First-principles data

r2SCAN meta-GGA gives Ag1 Cu3 (C2/m) an average interband ε₂ between 800 and 2500 nm of 3.6.
r2SCAN meta-GGA gives As3 In1 (R-3m) an average interband ε₂ between 800 and 2500 nm of 7.3.
r2SCAN meta-GGA predicts that Al2 Cu2 Zr1 (P4/nmm) has an average interband ε₂ between 800 and 2500 nm of 27.
r2SCAN meta-GGA predicts that Nb4 S8 Sc1 (P63/mmc) has an average interband ε₂ between 800 and 2500 nm of 1.9.